Calculated properties

- amorphous In-Ga-O with In:Ga = 1:5, O vacancy (charge +1; the missing O was bonded to 1 In and 2 Ga; nearest metals In at 2.1 Å, Ga at 2.2 Å, Ga at 2.4 Å, Ga at 2.8 Å and Ga at 2.8 Å): HSE06 on r²SCAN geometries (remark: not checked against measurements; a learned potential made the glass; this form is never the stable one in HSE06) standard deviation σ of the entire In, Ga and H hyperfine pattern in ESR 714.9 mT, standard deviation of the full EPR spectrum due to In, Ga and H hyperfine splittings excluding the largest-contributing nucleus 6.2 mT, spin participation ratio (as a fraction of a cell of about 180 atoms) 0.020
- amorphous InGaZnO4 of low density (4.75 g/cm³), O vacancy with one H 3.1 Å away (charge 0; as H on metal; the missing O was bonded to 1 In, 1 Ga and 1 Zn; the metals nearest to the vacant site are In at 1.7 Å, Zn at 2.2 Å, Zn at 3.2 Å, In at 3.4 Å and Ga at 3.4 Å): HSE06 on r²SCAN geometries (remark: not checked against measurements; a learned potential made the glass; this form is never the stable one in HSE06) standard deviation σ of the entire In, Ga and H hyperfine pattern in ESR 597.3 mT, standard deviation of the full EPR spectrum due to In, Ga and H hyperfine splittings excluding the largest-contributing nucleus 12.0 mT, spin participation ratio (as a fraction of a cell of about 170 atoms) 0.021
- amorphous Ga-Zn-O with Ga:Zn = 1:2, O vacancy holding one H (charge 0; as H on metal; the missing O was bonded to 2 Ga and 1 Zn; nearest metals Zn at 1.6 Å, Ga at 1.9 Å, Ga at 2.1 Å, Zn at 3.1 Å and Zn at 3.5 Å): LAK on r²SCAN geometries (remark: not checked against measurements; a learned potential made the glass; this form is never the stable one in HSE06) standard deviation σ of the entire In, Ga and H hyperfine pattern in ESR 85.6 mT, standard deviation of the full EPR spectrum due to In, Ga and H hyperfine splittings excluding the largest-contributing nucleus 5.1 mT, spin participation ratio (as a fraction of a cell of about 160 atoms) 0.040